{"formula": "WSnS₄", "sg": "No. 164", "case": "P dopant on a S site (PS) (site 3 of 4), 1-in-24 replacement", "xc": "r2SCAN+rVV10", "substitution energy [eV]": 1.66}
{"formula": "La3CuAl3Si2", "sg": "P31m", "case": "Ga substituting for Si, 1 in 6", "xc": "r2SCAN+SOC", "remark": "doubtful: it includes the strain energy of another functional's geometry", "substitution energy [eV]": 0.14}
{"formula": "Mg₃Cd₃S₂Se₄", "sg": "No. 156", "case": "As dopant on a S site (AsS) (next to 4 Mg), 1-in-8 replacement", "xc": "WC", "remark": "doubtful: it includes the strain energy of another functional's geometry", "substitution energy [eV]": 3.31}
{"formula": "D022 vanadium trialuminide", "case": "Sr dopant on a vanadium site (Sr_V), 1-in-9 replacement", "xc": "HSE06", "substitution energy [eV]": 4.57}